Simulation summary

Compound, System, Functional, Remark, Result
"OsO4 adsorbed on hydroxylated α-Al2O3(0001), with 15.3 bridging OH per nm²", "coverage 0.73 per nm², intact", HSE06-D3//r²SCAN+rVV10, not checked against measurements, "adsorption energy, negative when adsorption is favourable -0.72 eV"
"pyrrole adsorbed on hydroxylated monoclinic HfO2(-111), with 2.3 terminal OH and 2.3 bridging OH per nm²", "coverage 0.76 per nm², intact", r²SCAN+rVV10, not checked against measurements, "adsorption energy, negative when adsorption is favourable -1.09 eV"
HCOOH on CH₂CHCH₂/Mo(110) at a precoverage of 2.7 CH₂CHCH₂/nm², 1.12 nm² cell, r²SCAN+rVV10//rev-vdW-DF2, the same calculation in rev-vdW-DF2 missed its lab check on clean surfaces, "surface binding energy of the adsorbate, E_b (negative if bound) -1.51 eV; ΔE_ads relative to the clean surface (positive = weaker adsorption) 0.42 eV"
"NH₂ on a (2×2)-O overlayer at fcc hollows on Ir(111), θ_O = 1/4 ML", "coverage 0.98 per nm², intact", r²SCAN+rVV10, not checked against measurements, "adsorption energy, negative when adsorption is favourable -2.77 eV"
hexafluorobutadiene adsorbed on α-cristobalite SiO2(101) with 4.9 Si-CH3 per nm², "coverage 0.61 per nm², intact", r²SCAN+rVV10, "not checked against measurements; at best metastable, as a reacted form is lower in r2SCAN+rVV10", "adsorption energy, negative when adsorption is favourable -0.33 eV"
"Hf(NEtMe)4 adsorbed on Si(100)-(2×1), with one OH and one H on each dimer, and every OH on the same side of the row", "coverage 0.42 per nm², intact", HSE06-D3//r²SCAN+rVV10, "not checked against measurements; at best metastable, as a reacted form is lower in r2SCAN+rVV10", "adsorption energy, negative when adsorption is favourable -1.10 eV"
SiH₂Cl₂ adsorbed on amorphous Si₃N₄ with 4.3 NH₂ and 4.3 NH per nm², "coverage 0.86 per nm², intact", ωB97M-V//r²SCAN+rVV10, "not checked against measurements; one small patch, and a learned potential made the glass; the surface is metastable, as it has a lower form", "adsorption energy, negative when adsorption is favourable -0.95 eV"
Ru(101̄1) with adsorbed HCOOH, -, r²SCAN+rVV10//rev-vdW-DF2, the same calculation in rev-vdW-DF2 missed its lab check, "surface binding energy of the adsorbate, E_b (negative if bound) -1.36 eV; energy of formation from H₂O(g), CH₄(g) and H₂(g) 0.90 eV"
"(3-dimethylaminopropyl)dimethylindium adsorbed on hydroxylated wurtzite ZnO(10-10), with 3.0 terminal OH, 3.0 bridging OH and 3.0 H2O per nm²", "coverage 0.75 per nm², intact", r²SCAN+rVV10, not checked against measurements, "adsorption energy, negative when adsorption is favourable -0.86 eV"
TiF4 adsorbed on Si/Ti-terminated C54-TiSi2(131) (axes a < b < c), -, rev-vdW-DF2, "this method missed its lab check; some starts fell apart, so it may be short-lived", "surface binding energy of the adsorbate, E_b (negative if bound) -2.57 eV; reaction energy of formation from solid titanium, gaseous HF and gaseous H₂ -8.27 eV"
CF3COOH adsorbed on bare Rh(111), "coverage 1.01 per nm², intact", vdW-DF2, the same calculation in r2SCAN+rVV10 missed its lab check, "adsorption energy, negative when adsorption is favourable -0.25 eV"